Calculations on orthorhombic K1 O6 Sc1 Ti2 (Imm2, no. 44) with SevenNet-0 (machine-learned potential) yield a lowest optical phonon frequency at Γ (imaginary shown as negative) of -155.5 cm⁻¹.

With DFT (r2SCAN), we obtain for orthorhombic O3 Sr1 (Aea2, no. 41) a lowest optical phonon frequency at Γ (imaginary shown as negative) of 63.11 cm⁻¹, an average ε∞ of 2.857 and a polarization-averaged long-wavelength refractive index of 1.690.

With PET-MAD-S 1.6 (machine-learned potential), we obtain for rhombohedral La1 N1 S1 Sr1 (R3m, no. 160) a lowest optical phonon frequency at Γ (imaginary shown as negative) of 95.32 cm⁻¹, a mean κ_lat (T = 300 K) of 6.182 W/(m K), a κL perpendicular to c at room temperature of 6.272 W/(m K), a κph ∥ c at room temperature of 6.000 W/(m K) and an average lattice thermal conductivity of the isotopically pure crystal at room temperature of 6.204 W/(m K).

With DFT (r2SCAN), we obtain for CdHgZn2Se4 (P-42m) (+4.5% shear strain between [110] and [001]) a lowest optical phonon frequency at Γ (imaginary shown as negative) of 31.62 cm⁻¹.